DFT results

Crystal, Case, Method, Remark, "Shortest adsorbate–surface Cl–Ta distance (Cl of the adsorbate, Ta of the surface) [Å]", "d(Mo_mol···O_inh), shortest [Å]", Height of the precursor's Mo relative to the undisturbed layer's topmost non-H atom [Å], Bader net charge of the adsorbate [e]
amorphous Ta2O5 with 4.7 OH/nm², "MoO2Cl2 adsorbed on a full inhibitor layer of ethanol (bound by EtOH + OH* → C2H5O* + H2O; 4.7 per nm²), in-plane cell area 1.27 nm²", r2SCAN+rVV10, one patch of a glass that a learned potential made; the slab has a lower form, 2.64, 2.07, -0.6, -0.13